formula & theory & result \\
\hline
O/V(110) at -3% strain & BEEF-vdW (VASP, free layers: 2, k points: 12, layers: 4) & O adsorption energy at 1/4 ML -4.79 eV; O adsorption energy from 1/4 to 1/2 ML -4.04 eV \\
a Σ17(223) grain boundary in Ir with H in hole 2 and C in hole 3 and N for its roomy atom and P for its tight atom & DFT-r2SCAN & segregation energy per defect -1.10 eV; boundary energy -0.92 J/m²; excess volume 1.22 Å; specific resistance 1.061 fΩ m² \\
H migration along P–Si⁴⁺–CH2 (P and CH2 each substituting for O) in amorphous SiO2 (model E, around site 31, Si–O–Si angles 120° and 120°) & DFT-HSE06 & formation energy relative to the atom in crystalline Si -2.91 eV; migration barrier 2.80 eV \\
O/Re(0001) at -0.4% strain & HSE06 (our DFT code, free layers: 2, k points: 12, layers: 4) & O adsorption energy at 1/4 ML -3.71 eV; change in work function at 1/4 ML 0.09 eV \\
substitutional As on Si site 9 (7 Ti and 1 Si neighbors) in the film of the amorphous Ti0.62Si0.38/Si contact (sample 1) & DFT-r2SCAN & volume added by the dopant 1.13 Å³; energy left once the dopant is taken out 0.00033 eV; volume change left once the dopant is taken out, in size 0.16 Å³ \\
P for Ge in the film (site 20, with 7 Ti and 1 Si as neighbours) at a contact of amorphous Ti0.50(Si,Ge)0.50 on Si0.5Ge0.5, wide sample 3 & DFT-r2SCAN & volume added by the dopant -0.150 Å³; energy left once the dopant is taken out 0.0015 eV; volume change left once the dopant is taken out, in size 0.16 Å³ \\
C for Si in the film (site 12, with 8 Ti and 1 Si as neighbours) at a contact of amorphous Ti0.50Si0.50 on Si, sample 18 & r²SCAN (our DFT code, on VASP's structure, k points: 4) & segregation energy from the bulk 0.08 eV; shift of the electron barrier 0.057 eV \\
a Σ3(111) grain boundary in Mo & LDA (CP2K, unrelaxed, basis: double-ζ polarised, grid ry: 600, mesh ang: 28, transmission mesh ang: 130) & specific resistance 0.834 fΩ m² \\
Sb migration along the Si⁰–Si²⁺–O path at the Si(001)/SiO2 interface (model B, entry 30, Si–Si bond length 2.37 Å, Si–O–Si bond angle 143°) & DFT-HSE06 & formation energy relative to the atom in crystalline Si 2.66 eV \\
S_Ge at the a-Ti0.62(Si,Ge)0.38/Si0.5Ge0.5 contact (plane 3, site 3, 3 Ge + 1 Si neighbours, sample 4) & DFT-r2SCAN & volume added by the dopant -1.44 Å³; energy left once the dopant is taken out 0.00027 eV; volume change left once the dopant is taken out, in size 0.060 Å³ \\
Al for Si in plane 4 (site 1, with 4 Si as neighbours) at a contact of amorphous Co0.50Si0.50 on Si, sample 1 & HSE06+SOC & segregation energy from the bulk -0.4 eV; shift of the electron barrier 0.440 eV \\
sample 1 of silicon contacted by amorphous Co0.50Si0.50 with the Si atom at site 4 of plane 2 (adjacent to 2 Co and 3 Si) replaced by Ga & HSE06 (our DFT code, unrelaxed, k points: 2, spin: True) & segregation energy from the bulk -0.77 eV; shift of the electron barrier 0.100 eV \\